Calculated properties

[r2SCAN+SOC] orthorhombic Be₈HfSc₃ (Fmmm, orthorhombic): D(E) averaged from about 0.4 eV below to about 0.4 eV above EF = 0.585 states/eV per atom
[PBEsol] monoclinic Y₅Rh₂O₁₂ (C2/m, monoclinic), at 4 GPa: D(E) averaged from about 0.4 eV below to about 0.4 eV above EF = 0.411 states/eV per atom, spin polarization ratio near the Fermi energy = -23.08 %
[TASK] Nb2WSi3C6 (P3m1): D(E) averaged from about 0.4 eV below to about 0.4 eV above EF = 0.342 states/eV per atom
[r2SCAN] orthorhombic Sb₅Ga₃As₈ (Pmm2, orthorhombic): D(E) averaged from about 0.4 eV below to about 0.4 eV above EF = 0.367 states/eV per atom
[LDA] orthorhombic MgIr₂N₆ (Cmmm, orthorhombic), in the unit cell of MgIr₂O₆: D(E) averaged from about 0.4 eV below to about 0.4 eV above EF = 0.583 states/eV per atom
[optPBE-vdW] tetragonal TiAlPt₁₀P₂ (I4/mmm, tetragonal): D(E) averaged from about 0.4 eV below to about 0.4 eV above EF = 0.463 states/eV per atom
[r2SCAN+rVV10] PtTeSe (P-3m1): D(E) averaged from about 0.4 eV below to about 0.4 eV above EF = 0.318 states/eV per atom
[LDA] rhombohedral FeIr₂Zn (R3̄m, rhombohedral), uudd state (remark: doubtful): D(E) averaged from about 0.4 eV below to about 0.4 eV above EF = 0.865 states/eV per atom, total energy with respect to the ferromagnetically initialised state = 24.72 meV per Fe atom
[r2SCAN+SOC] Hf3Ta4TiSi4 (Amm2): D(E) averaged from about 0.4 eV below to about 0.4 eV above EF = 0.507 states/eV per atom
[r2SCAN] Ni5Si (Pmmn), no spin: D(E) averaged from about 0.4 eV below to about 0.4 eV above EF = 1.153 states/eV per atom
[BLYP] trigonal Cu₅Pt₇ (P3m1, trigonal), in the unit cell of Cu₅Co₇: D(E) averaged from about 0.4 eV below to about 0.4 eV above EF = 0.539 states/eV per atom
[LDA] rhombohedral Re₃PtS₄Te₄ (R3m, rhombohedral): D(E) averaged from about 0.4 eV below to about 0.4 eV above EF = 0.419 states/eV per atom
[TM] trigonal In₅AlN₃As₃ (P3m1, trigonal): D(E) averaged from about 0.4 eV below to about 0.4 eV above EF = 0.093 states/eV per atom
[PBEsol] orthorhombic Co₄SSe₂Te (C222, orthorhombic): D(E) averaged from about 0.4 eV below to about 0.4 eV above EF = 0.832 states/eV per atom
[r2SCAN+rVV10] Sc6GeTe4S (C2/m): D(E) averaged from about 0.4 eV below to about 0.4 eV above EF = 0.536 states/eV per atom
[PBEsol] monoclinic Rh₄CuNiAl₆ (C2/m, monoclinic): D(E) averaged from about 0.4 eV below to about 0.4 eV above EF = 0.393 states/eV per atom, modulus of rigidity (Hill average) = 68.95 GPa, polycrystalline Young's modulus (Hill) = 184.3 GPa, Hill-averaged Poisson ratio = 0.337, isotropic aggregate VP = 6.132 km s⁻¹, transverse sound velocity vt of the polycrystalline aggregate = 3.044 km s⁻¹
[r2SCAN+rVV10+SOC] tetragonal Hf₆Zn₄InPb (I4/mmm, tetragonal): D(E) averaged from about 0.4 eV below to about 0.4 eV above EF = 0.668 states/eV per atom
[PBEsol] monoclinic Sr₄Ni₃AuIn₄ (Pm, monoclinic): D(E) averaged from about 0.4 eV below to about 0.4 eV above EF = 0.601 states/eV per atom
[r2SCAN] hexagonal Ta₂Cr₂AlC₃ (P6₃/mmc, hexagonal), biaxial ε∥ = -1%, (0001) plane: D(E) averaged from about 0.4 eV below to about 0.4 eV above EF = 0.234 states/eV per atom, spin polarization ratio near the Fermi energy = 8.70 %, maximum local spin moment = 1.684 μB
[rVV10] monoclinic TaPt₃Se₈ (C2/m, monoclinic), uniaxially strained by -1.6% along [001]: D(E) averaged from about 0.4 eV below to about 0.4 eV above EF = 0.338 states/eV per atom, energy difference ΔE with respect to the unstrained lattice = 1.438 meV per atom, σ (uniaxial, tension positive) = -1.337 GPa
[MS-B86bl] monoclinic Sr₂Ir₂Al₇Cd (P2/m, monoclinic): D(E) averaged from about 0.4 eV below to about 0.4 eV above EF = 0.363 states/eV per atom
[HSEsol] monoclinic Fe₉Al₂Ga (C2/m, monoclinic), C2/m-type ordering (remark: doubtful: the cells may be in different spin or electronic states, so their differences needn't come from the stated change): D(E) averaged from about 0.4 eV below to about 0.4 eV above EF = 0.359 states/eV per atom, spin polarization ratio near the Fermi energy = -36.18 %, maximum local spin moment = 2.982 μB
[PBEsol] rhombohedral C₃Ge₁₂Si (R3m, rhombohedral): D(E) averaged from about 0.4 eV below to about 0.4 eV above EF = 0.136 states/eV per atom
[GFN1-xTB (tight binding)] monoclinic Ge₁₀SiC (Cm, monoclinic), at 4 GPa: D(E) averaged from about 0.4 eV below to about 0.4 eV above EF = 0.116 states/eV per atom
[PBEsol] orthorhombic HfCrNi₆ (Pmm2, orthorhombic), in the unit cell of TaCrNi₆: D(E) averaged from about 0.4 eV below to about 0.4 eV above EF = 0.953 states/eV per atom, maximum local spin moment = 1.207 μB
[rev-vdW-DF2] trigonal Mo₂Sn₃S₆Se₄ (P3m1, trigonal), in the unit cell of V₂Sn₃S₆Se₄ (remark: doubtful: the average over energy may be far from the value at the Fermi level itself, and can even change the other way): D(E) averaged from about 0.4 eV below to about 0.4 eV above EF = 0.365 states/eV per atom
[PBEsol] trigonal Ta₃Nb₅N₈ (P3m1, trigonal): D(E) averaged from about 0.4 eV below to about 0.4 eV above EF = 0.130 states/eV per atom
[PBEsol] YB6 (Pm-3m): D(E) averaged from about 0.4 eV below to about 0.4 eV above EF = 0.124 states/eV per atom, modulus of rigidity (Hill average) = 82.83 GPa, polycrystalline Young's modulus (Hill) = 215.1 GPa, Hill-averaged Poisson ratio = 0.298, isotropic aggregate VP = 8.739 km s⁻¹, transverse sound velocity vt of the polycrystalline aggregate = 4.686 km s⁻¹; vs lab value: Young's modulus = 383 GPa
[BEEF-vdW] PdAgCuSe4 (Imma): D(E) averaged from about 0.4 eV below to about 0.4 eV above EF = 0.614 states/eV per atom
[AM05+SOC] orthorhombic UWB₄ (Cmmm, orthorhombic), biaxial ε∥ = +1%, (001) plane: D(E) averaged from about 0.4 eV below to about 0.4 eV above EF = 0.811 states/eV per atom, largest orbital moment magnitude on any atom = 0.429 μB
[r2SCAN] triclinic Ni₂BC (P1̄, triclinic): D(E) averaged from about 0.4 eV below to about 0.4 eV above EF = 0.428 states/eV per atom
[v2-sregTM] tetragonal Ti₈CoPd₃ (P4/mmm, tetragonal): D(E) averaged from about 0.4 eV below to about 0.4 eV above EF = 0.746 states/eV per atom, spin polarization ratio near the Fermi energy = 2.23 %, maximum local spin moment = 0.928 μB